RS-DDH run on Cu2 Hg1 S4 Si1 (Pmn2_1, no. 31), Zn on the Hg site, 1 of 4 replaced finished: calculated maximum bandgap in the neighbourhood of the Fermi energy = 1.546 eV, calculated gap between the highest occupied and lowest unoccupied levels = 1.546 eV
DFT (PBEsol) run on Nb3Ru, (010) film, about 9 Å thick ({110} on the underlying cubic axes), with Ta for the outermost Nb finished: WF = 4.67 eV
SevenNet-l3i5 (machine-learned potential) run on Hg2 Te5 Zn3 (Cm, no. 8) finished: lowest ω_opt(Γ) (< 0 if imaginary) = 22.91 cm-1
vdW-DF2 run on Au1 Mg2 Rh1 (P4/mmm, no. 123), Zn on the Au site, 1 of 8 replaced finished: mean density of states in a window of roughly ±0.4 eV centred on EF = 0.320 states/eV per atom